Relaxed structures from a DFT study of Re on Si's site in SiC (P63mc)

They can include metastable forms and reference structures, such as a clean host or a free molecule. Learned potentials proposed many of the starting structures, and made any amorphous part.

A periodic cell (C200ReSi199, charge +1, net moment 2 μB), relaxed in HSE06:
400
Lattice="15.3638 0 0 -7.6819 13.3055 0 0 0 20.1123" pbc="T T T"
Si -0.001 0 -0.001
Si 3.073 0 -0.001
Si 6.146 0 -0.001
Si 9.219 0 -0.002
Si 12.29 0 -0.002
Si -1.537 2.662 -0.002
Si 1.536 2.662 -0.001
Si 4.609 2.662 -0.001
Si 7.682 2.662 -0.002
Si 10.754 2.661 -0.002
Si -3.073 5.322 -0.002
Si -0.001 5.323 -0.002
Si 6.146 5.323 -0.002
Si 9.218 5.322 -0.002
Si -4.609 7.983 -0.002
Si -1.536 7.983 -0.002
Si 1.536 7.984 -0.002
Si 4.609 7.984 -0.002
Si 7.682 7.983 -0.002
Si -6.146 10.644 -0.001
Si -3.073 10.644 -0.001
Si 3.073 10.644 -0.002
C 0 0 1.886
C 3.073 0 1.886
C 6.145 0 1.886
C 9.219 0 1.884
C 12.29 0 1.884
C -1.537 2.662 1.885
C 1.536 2.661 1.886
C 4.609 2.661 1.886
C 7.682 2.662 1.885
C 10.754 2.661 1.885
C -3.073 5.322 1.885
C -0.001 5.323 1.884
C 3.073 5.323 1.883
C 6.146 5.323 1.884
C 9.218 5.322 1.885
C -4.609 7.983 1.885
C -1.537 7.983 1.884
C 1.536 7.983 1.884
C 4.609 7.983 1.884
C 7.682 7.983 1.884
C -6.146 10.645 1.886
C -3.073 10.645 1.886
C 0 10.644 1.883
C 3.073 10.644 1.884
C 6.145 10.644 1.883
Si -0.001 1.775 2.51
Si 3.073 1.774 2.511
Si 6.147 1.775 2.51
Si 9.219 1.774 2.512
Si 12.29 1.774 2.512
Si -1.537 4.436 2.512
Si 1.536 4.437 2.509
Si 4.609 4.437 2.509
Si 7.682 4.436 2.512
Si 10.754 4.435 2.512
Si -3.073 7.096 2.512
Si 0 7.097 2.511
Si 3.073 7.097 2.511
Si 6.145 7.097 2.511
Si 9.218 7.096 2.512
Si -4.609 9.756 2.51
Si -1.535 9.756 2.509
Si 1.537 9.757 2.511
Si 4.608 9.757 2.511
Si 7.68 9.756 2.509
Si -6.146 12.419 2.511
Si -3.073 12.419 2.511
Si 0.002 12.418 2.509
Si 3.073 12.418 2.511
Si 6.144 12.418 2.509
C -0.001 1.775 4.404
C 3.073 1.774 4.408
C 6.146 1.775 4.404
C 9.218 1.774 4.405
C 12.291 1.774 4.405
C -1.537 4.436 4.405
C 1.536 4.438 4.402
C 4.609 4.438 4.402
C 7.682 4.436 4.405
C 10.754 4.435 4.405
C -3.073 7.096 4.405
C 0 7.097 4.403
C 3.073 7.097 4.404
C 6.145 7.097 4.403
C 9.218 7.096 4.405
C -4.609 9.756 4.404
C -1.534 9.756 4.402
C 1.537 9.757 4.404
C 4.608 9.757 4.404
C 7.679 9.756 4.402
C -6.146 12.419 4.408
C -3.073 12.419 4.408
C 0.002 12.417 4.402
C 3.073 12.418 4.403
C 6.143 12.417 4.402
Si 3.073 0 5.021
Si 6.152 -0.001 5.015
Si 9.22 0 5.022
Si 12.289 0 5.022
Si 15.357 -0.001 5.015
Si -1.538 2.662 5.023
Si 1.534 2.667 5.015
Si 4.611 2.667 5.015
Si 7.683 2.662 5.023
Si 10.754 2.662 5.024
Si -3.073 5.322 5.024
Si -0.001 5.324 5.022
Si 3.073 5.325 5.022
Si 6.146 5.324 5.022
Si 9.218 5.322 5.024
Si -4.609 7.981 5.023
Si -1.535 7.982 5.022
Si 1.537 7.984 5.024
Si 4.609 7.984 5.024
Si 7.68 7.982 5.022
Si -3.069 10.64 5.015
Si 0.002 10.643 5.022
Si 3.073 10.644 5.024
Si 6.143 10.643 5.022
Si 9.214 10.64 5.015
C 3.073 0 6.939
C 9.22 -0.001 6.91
C 12.288 -0.001 6.91
C -1.538 2.662 6.912
C 1.534 2.672 6.904
C 4.611 2.672 6.904
C 7.683 2.662 6.912
C 10.754 2.661 6.912
C -3.073 5.322 6.912
C 0 5.325 6.91
C 3.073 5.324 6.911
C 6.145 5.325 6.91
C 9.218 5.322 6.912
C -4.609 7.982 6.912
C -1.534 7.982 6.91
C 1.537 7.984 6.911
C 4.608 7.984 6.911
C 7.679 7.982 6.91
C -3.065 10.637 6.904
C 0.001 10.644 6.911
C 3.073 10.644 6.911
C 6.144 10.644 6.911
C 9.21 10.637 6.904
C -1.526 13.302 6.904
C 7.672 13.302 6.904
Si 1.508 0.903 7.501
Si 4.637 0.903 7.501
Si 7.691 0.888 7.536
Si 10.754 0.887 7.539
Si 13.818 0.889 7.536
Si 9.22 3.549 7.54
Si 12.289 3.549 7.54
Si -0.006 3.556 7.536
Si 3.073 3.554 7.535
Si 6.151 3.556 7.536
Si -1.537 6.209 7.539
Si 1.536 6.212 7.539
Si 4.609 6.212 7.539
Si 7.682 6.209 7.539
Si 10.754 6.207 7.54
Si -3.069 8.862 7.536
Si 0.001 8.869 7.539
Si 3.073 8.87 7.54
Si 6.144 8.869 7.539
Si 9.215 8.862 7.536
Si -4.609 11.499 7.501
Si -1.531 11.529 7.535
Si 1.538 11.531 7.539
Si 4.607 11.531 7.539
Si 7.677 11.529 7.535
C 1.444 0.94 9.402
C 4.701 0.94 9.402
C 7.701 0.89 9.431
C 10.755 0.889 9.432
C 13.808 0.89 9.431
C 9.22 3.549 9.433
C 12.289 3.55 9.433
C -0.012 3.563 9.431
C 3.073 3.554 9.432
C 6.158 3.563 9.431
C -1.538 6.208 9.432
C 1.535 6.212 9.433
C 4.61 6.212 9.433
C 7.683 6.208 9.432
C 10.754 6.207 9.433
C -3.066 8.852 9.431
C 0.001 8.869 9.433
C 3.073 8.87 9.433
C 6.144 8.869 9.433
C 9.211 8.853 9.431
C -4.609 11.425 9.402
C -1.532 11.529 9.432
C 1.538 11.531 9.433
C 4.607 11.531 9.433
C 7.677 11.529 9.432
Re 3.073 0 9.998
Si 1.521 2.711 10.067
Si 4.624 2.711 10.067
Si 7.689 2.666 10.057
Si 10.754 2.662 10.055
Si 13.82 2.666 10.057
Si -3.074 5.322 10.055
Si -0.003 5.333 10.057
Si 3.073 5.334 10.056
Si 6.149 5.333 10.057
Si 9.219 5.322 10.055
Si -1.529 7.975 10.057
Si 1.538 7.985 10.056
Si 4.607 7.985 10.056
Si 7.674 7.975 10.057
Si 10.754 7.975 10.057
Si -3.037 10.607 10.067
Si 0.01 10.639 10.056
Si 3.073 10.642 10.056
Si 6.135 10.639 10.056
Si 9.182 10.607 10.068
Si -1.486 13.294 10.067
Si 1.547 13.303 10.057
Si 4.598 13.303 10.057
Si 7.631 13.294 10.067
C 6.152 -0.001 11.945
C 9.221 0 11.942
C 12.288 0 11.942
C 15.357 -0.001 11.945
C -1.537 2.662 11.941
C 1.533 2.667 11.945
C 4.612 2.667 11.945
C 7.682 2.662 11.941
C 10.754 2.661 11.941
C -3.073 5.322 11.941
C -0.001 5.325 11.942
C 3.073 5.324 11.942
C 6.146 5.325 11.942
C 9.218 5.322 11.941
C -4.609 7.983 11.941
C -1.535 7.982 11.942
C 1.536 7.984 11.942
C 4.609 7.984 11.942
C 7.68 7.982 11.942
C -3.069 10.639 11.945
C 0.001 10.644 11.942
C 3.073 10.644 11.942
C 6.144 10.644 11.942
C 9.214 10.639 11.945
C 3.073 0 11.988
Si -0.006 1.777 12.576
Si 3.073 1.806 12.589
Si 6.151 1.777 12.576
Si 9.22 1.774 12.572
Si 12.289 1.774 12.572
Si -1.538 4.437 12.573
Si 1.534 4.446 12.578
Si 4.611 4.446 12.578
Si 7.683 4.437 12.572
Si 10.754 4.435 12.572
Si -3.072 7.095 12.573
Si 0.001 7.097 12.574
Si 3.073 7.099 12.573
Si 6.144 7.097 12.574
Si 9.217 7.095 12.572
Si -4.609 9.751 12.576
Si -1.529 9.75 12.578
Si 1.539 9.756 12.573
Si 4.607 9.756 12.573
Si 7.674 9.75 12.578
Si -6.173 12.403 12.589
Si -3.046 12.403 12.589
Si 0.01 12.415 12.578
Si 3.073 12.417 12.574
Si 6.135 12.415 12.578
C 0 1.774 14.464
C 3.073 1.778 14.47
C 6.145 1.774 14.464
C 9.218 1.774 14.462
C 12.291 1.774 14.462
C -1.537 4.435 14.462
C 1.536 4.437 14.465
C 4.609 4.437 14.465
C 7.682 4.435 14.462
C 10.754 4.435 14.462
C -3.073 7.096 14.462
C 0 7.097 14.464
C 3.073 7.097 14.463
C 6.145 7.097 14.464
C 9.218 7.096 14.462
C -4.609 9.758 14.464
C -1.535 9.756 14.465
C 1.537 9.757 14.463
C 4.609 9.757 14.463
C 7.68 9.756 14.465
C -6.149 12.417 14.47
C -3.07 12.417 14.47
C 0.001 12.418 14.465
C 3.073 12.418 14.464
C 6.144 12.418 14.465
Si 3.073 0 15.089
Si 6.15 0.001 15.09
Si 9.22 0.001 15.087
Si 12.289 0.001 15.087
Si 15.359 0.001 15.09
Si -1.539 2.662 15.086
Si 1.533 2.665 15.09
Si 4.613 2.665 15.09
Si 7.684 2.662 15.086
Si 10.754 2.662 15.085
Si -3.074 5.322 15.085
Si -0.002 5.324 15.087
Si 3.073 5.325 15.088
Si 6.147 5.324 15.087
Si 9.219 5.322 15.085
Si -4.609 7.981 15.086
Si -1.536 7.982 15.087
Si 1.536 7.984 15.086
Si 4.609 7.984 15.086
Si 7.681 7.982 15.087
Si -3.072 10.64 15.09
Si 0.002 10.643 15.088
Si 3.073 10.644 15.086
Si 6.143 10.643 15.088
Si 9.217 10.64 15.09
C -0.001 0 16.972
C 3.073 0 16.97
C 6.146 0 16.972
C 9.218 0 16.971
C 12.291 0 16.971
C -1.537 2.661 16.97
C 1.536 2.662 16.972
C 4.609 2.662 16.972
C 7.682 2.661 16.97
C 10.754 2.661 16.97
C -3.073 5.322 16.97
C -0.001 5.322 16.971
C 3.073 5.323 16.971
C 6.146 5.322 16.971
C 9.218 5.322 16.97
C -4.609 7.983 16.97
C -1.537 7.983 16.971
C 1.536 7.983 16.97
C 4.609 7.983 16.97
C 7.682 7.983 16.971
C -6.146 10.644 16.972
C -3.073 10.644 16.972
C 0 10.644 16.971
C 3.073 10.644 16.97
C 6.145 10.644 16.971
Si 1.536 0.888 17.601
Si 4.61 0.888 17.601
Si 7.683 0.888 17.601
Si 10.754 0.888 17.6
Si 13.826 0.888 17.601
Si -0.001 3.549 17.601
Si 3.073 3.549 17.601
Si 6.147 3.549 17.601
Si 9.219 3.549 17.599
Si 12.29 3.549 17.599
Si -1.537 6.209 17.6
Si 1.536 6.21 17.6
Si 4.609 6.21 17.6
Si 7.682 6.209 17.6
Si 10.754 6.209 17.599
Si -3.073 8.869 17.601
Si 0 8.87 17.6
Si 3.073 8.87 17.599
Si 6.145 8.87 17.6
Si 9.218 8.869 17.601
Si -4.609 11.531 17.601
Si -1.536 11.531 17.601
Si 1.537 11.532 17.6
Si 4.608 11.532 17.6
Si 7.681 11.531 17.601
C 1.536 0.887 19.491
C 4.609 0.887 19.491
C 7.682 0.887 19.491
C 10.754 0.888 19.49
C 13.827 0.887 19.491
C 0 3.548 19.491
C 3.073 3.548 19.491
C 6.146 3.548 19.491
C 9.218 3.548 19.49
C 12.291 3.548 19.49
C -1.537 6.209 19.49
C 1.536 6.209 19.49
C 4.609 6.209 19.49
C 7.682 6.209 19.49
C 10.754 6.209 19.49
C -3.073 8.87 19.491
C 0 8.87 19.49
C 3.073 8.87 19.49
C 6.145 8.87 19.49
C 9.218 8.87 19.491
C -4.609 11.532 19.491
C -1.537 11.532 19.491
C 1.536 11.532 19.49
C 4.609 11.532 19.49
C 7.682 11.532 19.491
Si 3.073 5.323 20.11
Si 0.001 10.644 20.11
Si 6.145 10.644 20.11

A periodic cell (C200ReSi199, net moment 1 μB), relaxed in HSE06:
400
Lattice="15.3638 0 0 -7.6819 13.3055 0 0 0 20.1123" pbc="T T T"
Si 0 0 -0.001
Si 12.291 0 0
Si -1.536 2.661 -0.001
Si 1.537 2.661 -0.001
Si 10.756 2.66 -0.001
Si -3.072 5.322 -0.001
Si 0 5.322 0
Si 3.073 5.323 -0.001
Si 9.219 5.322 -0.001
Si 6.145 10.644 -0.001
C 6.155 5.223 1.838
C 7.772 8.024 1.838
C 0.001 0.001 1.885
C 3.074 -0.001 1.883
C 9.217 -0.001 1.884
C 12.291 0.001 1.886
C 4.605 2.645 1.88
C 7.692 2.638 1.881
C -1.535 2.661 1.885
C 1.536 2.66 1.885
C 10.758 2.659 1.886
C -3.069 5.321 1.886
C -0.001 5.322 1.886
C 3.071 5.321 1.887
C 9.224 5.319 1.888
C -4.584 7.986 1.881
C -1.537 7.985 1.884
C 1.512 7.989 1.884
C 4.524 8.032 1.864
C -3.071 10.646 1.883
C -0.004 10.647 1.883
C 6.146 10.647 1.886
C -6.134 10.656 1.88
C 3.056 10.663 1.884
C -1.537 13.303 1.883
Si 0 1.774 2.514
Si 3.07 1.769 2.513
Si 6.147 1.768 2.513
Si 9.224 1.766 2.514
Si 12.293 1.774 2.515
Si -1.536 4.434 2.515
Si 1.534 4.433 2.515
Si 4.597 4.414 2.513
Si 7.702 4.402 2.518
Si 10.76 4.432 2.515
Si -3.063 7.095 2.514
Si -0.01 7.097 2.516
Si 3.036 7.096 2.516
Re 6.154 7.091 2.537
Si 9.257 7.096 2.518
Si -4.604 9.759 2.513
Si -1.537 9.758 2.513
Si 1.528 9.762 2.515
Si 4.591 9.789 2.516
Si 7.695 9.778 2.512
Si -6.142 12.424 2.513
Si -3.072 12.418 2.513
Si -0.001 12.419 2.513
Si 3.067 12.427 2.516
Si 6.146 12.422 2.515
C -0.001 1.774 4.406
C 3.071 1.774 4.406
C 6.145 1.774 4.405
C 9.217 1.775 4.407
C 12.29 1.775 4.407
C -1.538 4.435 4.407
C 1.535 4.436 4.407
C 4.606 4.433 4.405
C 7.677 4.436 4.41
C 10.753 4.436 4.407
C -3.074 7.096 4.407
C -0.005 7.097 4.407
C 3.063 7.1 4.41
C 9.215 7.1 4.41
C -4.61 9.758 4.406
C -1.538 9.758 4.406
C 1.532 9.76 4.407
C 4.601 9.764 4.41
C 7.682 9.761 4.405
C -6.146 12.42 4.406
C -3.074 12.419 4.405
C -0.002 12.42 4.406
C 3.07 12.423 4.407
C 6.144 12.42 4.407
C 6.133 7.104 4.544
Si -0.001 0.001 5.028
Si 3.072 0 5.027
Si 6.144 0 5.027
Si 9.216 0.002 5.029
Si 12.29 0.002 5.028
Si -1.537 2.662 5.028
Si 1.535 2.662 5.028
Si 4.608 2.659 5.028
Si 7.68 2.661 5.03
Si 10.754 2.662 5.028
Si -3.074 5.323 5.028
Si -0.002 5.323 5.028
Si 3.07 5.325 5.028
Si 9.215 5.324 5.029
Si -4.61 7.985 5.03
Si -1.539 7.984 5.029
Si 1.529 7.986 5.03
Si -6.144 10.646 5.028
Si -3.074 10.645 5.027
Si -0.003 10.646 5.028
Si 3.067 10.65 5.03
Si 6.142 10.645 5.028
Si 6.135 5.313 5.052
Si 4.586 7.997 5.061
Si 7.685 7.997 5.052
C -0.001 0 6.914
C 3.072 0 6.913
C 6.144 0 6.914
C 9.217 0.001 6.915
C 12.29 0 6.914
C -1.537 2.661 6.914
C 1.536 2.662 6.914
C 4.609 2.66 6.915
C 7.681 2.66 6.916
C 10.754 2.662 6.914
C -3.074 5.323 6.914
C -0.001 5.323 6.914
C 3.072 5.323 6.915
C 6.145 5.311 6.936
C 9.217 5.323 6.915
C -4.608 7.985 6.916
C -1.538 7.984 6.915
C 1.533 7.985 6.917
C 4.598 7.99 6.939
C 7.692 7.99 6.936
C -6.145 10.645 6.915
C -3.074 10.645 6.914
C -0.002 10.646 6.914
C 3.069 10.647 6.917
C 6.145 10.644 6.915
Si 1.536 0.887 7.542
Si 4.608 0.887 7.543
Si 7.681 0.887 7.544
Si 10.754 0.888 7.543
Si 13.827 0.887 7.542
Si -0.001 3.549 7.542
Si 3.072 3.548 7.543
Si 9.217 3.548 7.543
Si 12.29 3.549 7.542
Si -1.537 6.21 7.543
Si 1.535 6.21 7.543
Si 4.608 6.208 7.549
Si 7.682 6.209 7.549
Si 10.754 6.21 7.543
Si -3.073 8.871 7.544
Si -0.003 8.872 7.544
Si 6.146 8.872 7.549
Si -4.61 11.533 7.543
Si -1.538 11.532 7.543
Si 1.534 11.533 7.544
Si 4.607 11.532 7.543
Si 7.682 11.532 7.543
Si 6.145 3.542 7.553
Si 3.064 8.875 7.555
Si 9.224 8.874 7.554
C 1.536 0.887 9.434
C 4.608 0.887 9.434
C 7.681 0.887 9.435
C 10.754 0.887 9.434
C 13.827 0.887 9.434
C -0.001 3.548 9.434
C 3.072 3.548 9.435
C 6.145 3.544 9.442
C 9.218 3.548 9.435
C 12.291 3.548 9.434
C -1.537 6.21 9.434
C 1.536 6.21 9.435
C 4.608 6.209 9.44
C 7.682 6.209 9.44
C 10.754 6.21 9.435
C -3.073 8.871 9.435
C -0.002 8.871 9.435
C 3.068 8.873 9.443
C 6.145 8.872 9.44
C 9.222 8.873 9.442
C -4.609 11.532 9.434
C -1.537 11.532 9.434
C 1.535 11.532 9.435
C 4.608 11.532 9.435
C 7.682 11.532 9.435
Si -0.001 0 10.055
Si 3.072 0 10.055
Si 6.145 0 10.055
Si 9.218 0 10.056
Si 12.291 0.001 10.055
Si -1.537 2.661 10.055
Si 1.536 2.661 10.055
Si 4.608 2.66 10.058
Si 7.682 2.66 10.058
Si 10.754 2.661 10.055
Si -3.073 5.322 10.055
Si -0.001 5.322 10.055
Si 3.072 5.322 10.057
Si 6.145 5.321 10.058
Si 9.218 5.322 10.057
Si -4.608 7.984 10.058
Si -1.537 7.984 10.056
Si 1.534 7.984 10.058
Si 4.607 7.984 10.058
Si 7.683 7.984 10.058
Si -6.145 10.646 10.058
Si -3.073 10.645 10.055
Si -0.001 10.645 10.056
Si 3.071 10.646 10.058
Si 6.145 10.645 10.057
C -0.001 0.001 11.941
C 3.072 0 11.941
C 6.145 0 11.941
C 9.218 0 11.941
C 12.291 0.001 11.941
C -1.537 2.661 11.941
C 1.536 2.661 11.941
C 4.608 2.661 11.943
C 7.683 2.661 11.943
C 10.755 2.661 11.941
C -3.073 5.322 11.941
C -0.001 5.322 11.941
C 3.072 5.322 11.943
C 6.145 5.322 11.943
C 9.219 5.322 11.942
C -4.608 7.983 11.943
C -1.537 7.983 11.941
C 1.535 7.983 11.943
C 4.608 7.984 11.943
C 7.682 7.984 11.943
C -6.146 10.646 11.943
C -3.073 10.645 11.941
C -0.001 10.645 11.942
C 3.072 10.646 11.943
C 6.145 10.646 11.943
Si 0 1.774 12.57
Si 3.071 1.774 12.569
Si 6.145 1.774 12.57
Si 9.219 1.774 12.57
Si 12.291 1.774 12.57
Si -1.537 4.435 12.57
Si 1.535 4.435 12.57
Si 4.608 4.435 12.57
Si 7.682 4.435 12.57
Si 10.755 4.435 12.57
Si -3.072 7.096 12.57
Si -0.001 7.096 12.57
Si 3.072 7.096 12.57
Si 6.145 7.096 12.57
Si 9.219 7.096 12.57
Si -4.609 9.758 12.57
Si -1.537 9.757 12.57
Si 1.536 9.758 12.57
Si 4.609 9.758 12.57
Si 7.682 9.758 12.57
Si -6.146 12.42 12.57
Si -3.073 12.419 12.569
Si 0 12.419 12.57
Si 3.073 12.419 12.57
Si 6.145 12.419 12.57
C 0 1.774 14.462
C 3.071 1.774 14.46
C 6.146 1.774 14.46
C 9.22 1.773 14.46
C 12.292 1.774 14.462
C -1.536 4.435 14.462
C 1.536 4.435 14.462
C 4.608 4.435 14.461
C 7.682 4.435 14.461
C 10.756 4.435 14.461
C -3.071 7.095 14.46
C 0 7.095 14.461
C 3.072 7.096 14.462
C 6.145 7.096 14.461
C 9.219 7.096 14.461
C -4.609 9.757 14.461
C -1.536 9.757 14.461
C 1.536 9.757 14.462
C 4.609 9.758 14.462
C 7.682 9.758 14.461
C -6.146 12.42 14.46
C -3.073 12.419 14.461
C 0 12.419 14.461
C 3.073 12.419 14.461
C 6.146 12.419 14.462
Si 0 0 15.083
Si 3.072 0 15.081
Si 6.145 0 15.081
Si 9.219 0 15.082
Si 12.291 0 15.083
Si -1.536 2.661 15.083
Si 1.536 2.661 15.083
Si 4.608 2.66 15.079
Si 7.684 2.66 15.079
Si 10.755 2.661 15.083
Si -3.072 5.322 15.083
Si 0 5.322 15.083
Si 3.072 5.322 15.082
Si 6.145 5.322 15.08
Si 9.22 5.321 15.081
Si -4.607 7.982 15.079
Si -1.536 7.983 15.082
Si 1.535 7.983 15.081
Si 4.609 7.984 15.081
Si 7.682 7.984 15.08
Si -6.145 10.646 15.079
Si -3.073 10.644 15.081
Si 0 10.644 15.082
Si 3.073 10.645 15.081
Si 6.146 10.645 15.082
C 0 0 16.969
C 3.073 0 16.967
C 6.146 -0.001 16.967
C 9.219 0 16.967
C 12.291 0 16.969
C -1.536 2.661 16.97
C 1.536 2.661 16.969
C 4.607 2.659 16.963
C 7.685 2.658 16.963
C 10.756 2.661 16.969
C -3.072 5.322 16.969
C 0 5.322 16.969
C 3.072 5.322 16.967
C 6.145 5.32 16.966
C 9.221 5.321 16.966
C -4.605 7.982 16.963
C -1.536 7.983 16.967
C 1.535 7.983 16.966
C 4.608 7.984 16.967
C 7.684 7.984 16.966
C -6.145 10.647 16.963
C -3.072 10.645 16.967
C 0 10.644 16.967
C 3.073 10.646 16.966
C 6.146 10.646 16.967
Si 1.537 0.887 17.597
Si 4.609 0.886 17.595
Si 7.683 0.885 17.595
Si 10.755 0.887 17.598
Si 13.828 0.887 17.598
Si 0 3.548 17.598
Si 3.073 3.548 17.596
Si 6.147 3.54 17.584
Si 9.219 3.547 17.596
Si 12.292 3.548 17.598
Si -1.536 6.209 17.598
Si 1.536 6.209 17.598
Si 4.607 6.209 17.592
Si 7.685 6.207 17.59
Si 10.756 6.209 17.596
Si -3.071 8.871 17.595
Si -0.001 8.871 17.596
Si 3.069 8.873 17.591
Si 6.145 8.872 17.592
Si 9.226 8.873 17.585
Si -4.608 11.532 17.595
Si -1.536 11.531 17.596
Si 1.536 11.532 17.596
Si 4.609 11.532 17.598
Si 7.682 11.531 17.596
C 1.537 0.887 19.489
C 4.609 0.884 19.486
C 7.683 0.883 19.486
C 10.755 0.886 19.49
C 13.828 0.886 19.49
C 0.001 3.548 19.49
C 3.074 3.548 19.489
C 6.148 3.529 19.469
C 9.219 3.547 19.489
C 12.292 3.548 19.49
C -1.536 6.209 19.49
C 1.537 6.21 19.491
C 4.608 6.209 19.485
C 7.684 6.208 19.48
C 10.756 6.209 19.489
C -3.069 8.872 19.486
C -0.002 8.872 19.487
C 3.063 8.876 19.48
C 6.145 8.872 19.485
C 9.236 8.878 19.469
C -4.607 11.533 19.486
C -1.536 11.531 19.487
C 1.534 11.532 19.487
C 4.609 11.531 19.491
C 7.682 11.53 19.489
Si 3.074 0 20.109
Si 6.146 -0.001 20.109
Si 9.218 -0.001 20.11
Si 4.609 2.656 20.105
Si 7.685 2.654 20.106
Si 6.145 5.302 20.073
Si -4.602 7.984 20.106
Si -1.536 7.984 20.11
Si 1.531 7.985 20.11
Si 4.598 7.99 20.091
Si 7.699 7.994 20.074
Si -6.141 10.647 20.106
Si -3.072 10.645 20.109
Si -0.001 10.645 20.11
Si 3.069 10.648 20.11
